Task: estimate the r2SCAN+rVV10 + harmonic transition-state theory on rescaled rev-vdW-DF2 geometries and vibrations result for inward S diffusion at the C54 TiSi₂(131) surface with Si/Ti termination (axes a < b < c, 1.4 S atoms/nm², from its most stable site on the surface to that 2.15 to 4.3 Å deep) (remark: not checked against measurements; rough, as the saddle is mainly a motion of other atoms; the saddle leads to a state with a displaced host atom).
Answer: decimal logarithm of the rate constant k in reciprocal seconds at 200 °C -45.5, decimal logarithm of the rate constant k in reciprocal seconds at 300 °C -35.3 and decimal logarithm of the rate constant k in reciprocal seconds at 400 °C -28.2

Q: What does r2SCAN molecular dynamics give for one impact of a neutral 25 eV Ar atom on H-passivated Si(111) (one H per top Si) after 5.2 per nm² of H-to-F exchange (normal impact, in-plane distance from the aim point 1.28 Å for F (height 1.6 Å) and 1.25 Å for Si (depth 0.1 Å), sample at 0 K, depths referenced to the topmost host atom, negative outward) (remark: one trajectory, not a mean)?
A: The projectile nearest-neighbour distance after 1.2 fs is 3.24 Å, the projectile nearest-neighbour distance after 7.1 fs is 2.65 Å, the projectile nearest-neighbour distance after 13 fs is 2.12 Å, the projectile nearest-neighbour distance after 19 fs is 1.78 Å, the projectile nearest-neighbour distance after 21.5 fs is 1.76 Å and the projectile nearest-neighbour distance after 25.5 fs is 1.90 Å.

Task: estimate the rev-vdW-DF2 result for the reaction Mo(CH2CHCH2)Cp(CO)2* → MoCp(CO)2* + CH2CHCH2* on Mo(110) precovered with 4.6 O per nm² (periodic surface cell of 1.75 square nanometres) (remark: this method missed its lab check on clean surfaces' barriers; the clean surface's value is doubtful).
Answer: transition-state destabilisation relative to the clean surface, both energies referenced to the gas (positive = less stable) 0.72 eV

Task: estimate the PBEsol ΔSCF on r2SCAN+rVV10 geometries result for an N atom (bonded to 2 C, and to Hf of the surface) of intact adsorbed pyridine on HfO₂(001) (monoclinic, fluorinated, bridging F: 7.6 nm⁻²) (adsorbate coverage of 0.95 per nm²) (remark: its lab check passed, but had no case like this; one of several forms of this termination; the surface is metastable, as it has a lower form).
Answer: N 1s binding energy (referenced to the vacuum level of the adsorbate-free surface, calibrated to one measured line) 405.62 eV

Task: estimate the DFT-PBEsol result for AlN in the NaCl (B1) structure containing 12.5% beryllium and 12.5% hafnium on the metal sites (unstressed, disorder represented by a single Al₃₆Be₆Hf₆N₄₈ quasirandom cell) (remark: not checked against measurements).
Answer: a-axis lattice parameter 4.125 Å

Q: What does r2SCAN on r2SCAN+rVV10 geometries give for a vacuum-separated ZrO₂ (101) slab containing 6 cation planes and constructed from the tetragonal structure (space group P42/nmc) (indexed on a 3.6 × 3.6 × 5.2 Å cell, with 2 H2O taken up on each face, doped with 1 La for Zr and 1 interstitial H per 45 Å² cell, dopants in the outermost cation layer) (remark: not checked against measurements; includes a lasting rearrangement of the host; sensitive to the arrangement of H)?
A: The ΔE_vac(doped) − ΔE_vac(undoped) with ΔE_vac taken as dopant-side face minus far face is -0.52 eV.

Task: estimate the rev-vdW-DF2 result for Ni(EtCp)2 adsorbed on Ni/Si-terminated NiSi(111) precovered with 5.2 Cl per nm² (periodic surface cell of 1.54 square nanometres) (remark: the layer rearranges into a higher form than its reference, and a lower one may exist; the search may have missed a lower arrangement of the layer).
Answer: shortest interfacial C–Si bond, adsorbate C to surface Si 1.96 Å, max. C-C bond length (adsorbate) 1.55 Å and r_max(Ni–C), adsorbate-internal bonds 2.14 Å

Q: What does HISS give for a regular C-C bond with added Cl in interface model 4 of SiO₂ on the polar faces of 4H-SiC (1.1 Å inside 4H-SiC from interface 1, SiO₂/4H-SiC on the (0001) Si face) (remark: one site in one model; the passivant doesn't stay bonded at the defect; its depth differs with its charge; not checked against measurements)?
A: The energy released on binding a free Cl atom, with the defect in charge state -1 both before and after is 2.92 eV, the energy released on binding a free Cl atom with the Fermi level in the middle of the 4H-SiC band gap is 0.08 eV and the Eb vs. free Cl atom (EF = Ec of 4H-SiC, > 0 if bound) is 1.92 eV.

Task: estimate the ωB97X-D3(BJ) result for the gas-phase insertion SiH(N(CH3)2)3 + GeH2 → CH3N(CH3)Si(GeH3)(N(CH3)2)N(CH3)CH3.
Answer: ΔS‡ (298 K, 1 bar, singlet path, vs. separated reactants) -173.8 J/(mol K) and ΔZPVE from the separated reactants to the singlet TS 11.3 kJ/mol

Task: estimate the RPBE//rev-vdW-DF2 result for SiH₃N(CH₃)₂* → N(CH₃)₂* + SiH₃* on the (100) face of CoSi, Co/Si-terminated, with 4.3 PF₃ nm⁻² preadsorbed (periodic surface cell of 1.17 square nanometres) (remark: an adsorbed state may be short-lived; only an estimate, as no saddle converged).
Answer: reaction barrier measured from the adsorbed reactant 3.16 eV

Q: What does rev-vdW-DF2 give for BH₃* → BH₂* + H*, Ru(101̄5), 2.4 Me-amd nm⁻² precoverage (1.69 nm² cell, Me-amd: N,N'-dimethylacetamidinate) (remark: not checked against measurements)?
A: The energy of reaction with all species adsorbed separately is -0.33 eV.

Task: estimate the DFT-PBEsol result for an ordered alloy with Si on 1 of 16 Cu sites in Cu [Fm-3m] (neutral Cu15Si cell of symmetry Im-3m, in tension along [110], other stresses relaxed).
Answer: σ_true (tension, ε = 1%) 1.43 GPa, σ_true (tension, ε = 2.5%) 3.15 GPa, σ_true (tension, ε = 5%) 4.84 GPa, σ_true (tension, ε = 6.2%) 5.18 GPa, σ_true (tension, ε = 7%) 5.24 GPa and σ_true (tension, ε = 7.5%) 5.21 GPa

Q: What does HISS + one-dimensional multiphonon theory with HSE06 coupling give for Cr on the Ti site (CrTi) in rutile titanium dioxide (spin magnetic moments of 2 and 3 μB in charge states 0 and -1, respectively) (remark: depends on the cell's size; depends on where the coupling is taken; such values missed their lab check badly, and real capture can be far faster)?
A: The direct non-radiative multiphonon capture cross-section for electrons at 300 K, defect initially in charge state 0 is 2.8e-21 cm².

Q: What does DFT (r2SCAN) give for an N vacancy near the interface of Si3N4 on Si(111) (1.2 Å into the amorphous Si3N4 from interface 1, at a site bonded to 3 Si) (remark: one site in one model; the defect moves or rebonds away from this site; the same calculation in HSE06 missed its lab check)?
A: The +1/-1 trap level above the silicon valence band edge is 0.61 eV.

Q: What does r2SCAN+rVV10 give for the etch step (*N)2(*NH)SiF + HCl(g) → (*N)(*NH)SiClF + *NH (HCl breaking the Si-N back bond (to *N)) on β-phase Si₃N₄(0001) with mixed surface termination, 6.0 NH₂ plus 6.0 NH per nm² (in-plane supercell area: 1.50 nm2)?
A: The ZPVE correction to ΔE_rxn (product relative to separated reactants) is 0.14 eV.

Task: estimate the RPBE//rev-vdW-DF2 result for Al(N,N'-diisopropylacetamidinate)(CH₃)₂ adsorbed on Al-terminated NiAl(100) (iPr-amd: N,N'-diisopropylacetamidinate) (remark: the same calculation in rev-vdW-DF2 missed its lab check; some starts fell apart, so it may be short-lived).
Answer: adsorption energy (negative values indicate binding) 0.32 eV and E_form using solid Al and CH₄, NH₃ and H₂ gases as references 8.92 eV